Simulation summary

1. La2Cu3Si in No. 194, (10-10) slab, d_slab = 9.5 Å: HSE06 hybrid DFT work function 2.45 eV
2. Co3PdNi2 in P-6m2, (11-20) surface, 5.1 Å film: r2SCAN meta-GGA N(E) within ~0.2 eV of EF 0.958 states/eV per atom, max. atomic spin moment ms 2.183 Bohr magnetons
3. terbium orthoniobate (TbNbO4) in No. 15: DFT (PBEsol) max. atomic spin moment ms 5.853 Bohr magnetons
4. Mg2CdS2Se in No. 36, (100) slab, d_slab = 18.5 Å: HSE06 hybrid DFT ionization energy 6.78 eV
5. ferroelectric LiNbO3 in R3c, Se substituting for Nb, 1 in 8: r²SCAN+D3(BJ) (remark: doubtful: it includes the strain energy of another functional's geometry) substitution energy E_sub 9.02 eV
6. LuBiO3 in No. 62: SevenNet-0+D3(BJ) (machine-learned potential) G_VRH 57.26 GPa, VRH-averaged elastic modulus E 149.8 GPa, Poisson's ratio (Hill) 0.308, longitudinal sound velocity vl (polycrystalline) 4.522 km s⁻¹, transverse elastic wave velocity in the polycrystal 2.383 km s⁻¹, Debye temperature from elastic constants 327.4 K
7. CaZn3Ge2 in No. 12, (100) slab, d_slab = 7.2 Å: r2SCAN meta-GGA N(E) within ~0.2 eV of EF 0.262 states/eV per atom
8. Ni6AlCu in C2/m: r2SCAN meta-GGA N(E) within ~0.4 eV of EF 0.879 states/eV per atom, spin polarisation of the electronic states near the Fermi level -60.14 %, max. atomic spin moment ms 0.658 Bohr magnetons
9. Ba4RhO6 in I4/mmm: N12 N(E) within ~0.4 eV of EF 0.405 states/eV per atom
10. CaZrIr2Al in No. 119, (100) slab, d_slab = 4.2 Å: r²SCAN+SOC work function 3.36 eV
11. MoIr3Al2 in No. 123: HSE06 hybrid DFT calculated band-gap energy 0.00 eV
12. Pt7In3 in No. 2, Au incorporated on the Pt sublattice (site 1 of 4), substituted fraction x = 1/21: DFT (PBEsol) substitution energy E_sub 0.33 eV
13. TaW5Mo6 in No. 71, (001) slab, d_slab = 20.1 Å: vdW-DF3-opt2 (remark: doubtful: it includes the strain energy of another functional's geometry) surface formation energy 3.39 J/m²
14. MgSnN2, (100) film, about 9 Å thick ({10-10} on the underlying hexagonal axes), with Si for the outermost Sn: DFT (PBEsol) calculated lowest direct bandgap 1.042 eV
15. LaIrAl3 in No. 107, (100) slab, d_slab = 8.6 Å: LDA (VWN) (remark: doubtful: it includes the strain energy of another functional's geometry) surface formation energy 1.47 J/m²
16. Sb2VO5 in No. 2: DFT (PBEsol) a-axis lattice constant 4.825 Å, lattice parameter b 5.377 Å, cell length c 9.139 Å
17. TaWS2Se2 in No. 8, nanosheet, 1 ML: DFT-LDA (remark: doubtful: it includes the strain energy of another functional's geometry) E_form -0.84 eV per atom
18. Ca6Pd5Ag, thin (010)-oriented layer, ~15 Å slab cut parallel to {110} of the cubic parent structure, with La occupying the outermost Ca sites: r2SCAN meta-GGA work function 2.72 eV
19. Hf2AgZn2 in No. 127: DFT (PBEsol) lowest q = 0 optical phonon frequency ν_opt (minus sign if imaginary) 58.31 1/cm
20. ZrWS3Se in No. 6: DFT-LDA N(E) within ~0.4 eV of EF 0.530 states/eV per atom
21. Zr3Fe2Ir in P4/mmm, (110) surface, 6.8 Å film: DFT-LDA work function 3.69 eV
22. Ba2Ga3Al4Ge in P-4m2, neutral Ga vacancy (4-fold site), 40-atom cell: r2SCAN meta-GGA N(E) within ~0.4 eV of EF 0.268 states/eV per atom
23. ordered Rb0.5K0.5SnBi in No. 156: HSEsol calculated ε(lowest unoccupied) − ε(highest occupied) 0.167 eV
24. AgZn2Ga in No. 123, (110) slab, d_slab = 4.8 Å: r²SCAN+D4+SOC N(E) within ~0.2 eV of EF 0.265 states/eV per atom
25. Au5Zn2 in No. 15, (001) slab, d_slab = 11.0 Å: GAM N(E) within ~0.2 eV of EF 0.290 states/eV per atom
26. hexagonal moly disilicide: HSE06 hybrid DFT median photon energy hν for optical transitions 3.968 eV
27. TiNiSnS3 in P21/m, sheet, 3 layers: vdW-DF2 work function 4.17 eV
28. GaSnTe in No. 166: r²SCAN+D3(BJ) N(E) within ~0.2 eV of EF 0.061 states/eV per atom
29. ordered Mo0.5W0.5Pt in No. 12: TPSS calculated band-gap energy 0.00 eV
30. Hf6FeGe2 in No. 157, neutral Hf vacancy (14-fold site), 27-site supercell: HSE06 hybrid DFT N(E) within ~0.4 eV of EF 0.620 states/eV per atom
31. SrCuBiSe3 in P21/m, (010) surface, 4.1 Å film: optB88-vdW CBM depth below vacuum 3.42 eV
32. Ga2AlAs3 in No. 146, Ge incorporated on the Al sublattice (site 1 of 2), substituted fraction x = 1/8: HSE06 hybrid DFT (remark: doubtful: it includes the strain energy of another functional's geometry) substitution energy E_sub 2.24 eV